Simulation summary

- Nb-Mo-Al compound Nb4MoAl (P4/mmm, #123): r²SCAN+rVV10 density of states within about 0.2 eV of the Fermi energy 0.553 states/eV per atom
- RbLiZnF6 (P312), +1.5% uniaxial strain along [0001], other dimensions held: PBEsol (remark: doubtful: the average over energy may be far from the value at the Fermi level itself, and can even change the other way) density of states within about 0.2 eV of the Fermi energy 1.252 states/eV per atom
- Mo2Ru (Cmme), on the lattice of Mo2Ag: HISS density of states within about 0.2 eV of the Fermi energy 0.536 states/eV per atom
- yttrium lutetium silver oxide (YLuAgO2) (I4mm, #107): PBEsol density of states within about 0.2 eV of the Fermi energy 0.193 states/eV per atom, Hill shear modulus 37.96 GPa, Hill-averaged Young's modulus 99.49 GPa, elastic modulus C11 156.9 GPa, elastic modulus C12 79.45 GPa, elastic modulus C13 49.20 GPa